r²SCAN+rVV10 run on GaHf3N2 (P6_3/mmc), (10-12) facet finished: E_surf = 2.2 J/m^2
DFT (r2SCAN) run on LaCuOS (P4/nmm), (100) facet finished: E_surf = 0.8 J/m^2
DFT (PBEsol) run on Ta3B2 (P4/mbm), (201) facet finished: E_surf = 3.4 J/m^2
r²SCAN+rVV10 run on AgZn2GaSe4 (I-42m), (001) surface finished: E_surf = 0.6 J/m^2
DFT (r2SCAN) run on SrCa3Sn4O12 (Pm), (001) surface finished: E_surf = 1.5 J/m^2
DFT (r2SCAN) run on CaPtSi (P213), (210) surface finished: E_surf = 1.3 J/m^2
DFT (r2SCAN) run on Ag2HgGeO4 (Fmm2), (100) facet finished: E_surf = 0.5 J/m^2
DFT (r2SCAN) run on Pt5SnP (P4/mmm), (001) facet finished: E_surf = 1.0 J/m^2